DFT results

[PBE] cubic niobium nitride: D(E) averaged from about 0.2 eV below to about 0.2 eV above E_F = 0.480 states/eV per atom, average electron speed at the Fermi level = 8.396 10⁵ m/s
[LDA] MoTi (space group C2/m, no. 12), +1.5% strain applied along the [001] axis: D(E) averaged from about 0.2 eV below to about 0.2 eV above E_F = 1.348 states/eV per atom, E_strain = 1.416 meV atom⁻¹, uniaxial stress (tension positive) = 2.417 GPa
[rev-vdW-DF2] AuO2F6 (space group P-1), -1% uniaxial strain along [100] (remark: doubtful: the average over energy may be far from the value at the Fermi level itself, and can even change the other way): D(E) averaged from about 0.2 eV below to about 0.2 eV above E_F = 0.983 states/eV per atom
[r2SCAN] TaMoSe3Te, sheet, +2% biaxial strain in its plane: D(E) averaged from about 0.2 eV below to about 0.2 eV above E_F = 0.444 states/eV per atom, E_strain = 10.29 meV atom⁻¹, mean in-plane 2D stress (positive = tensile) = 2.372 N/m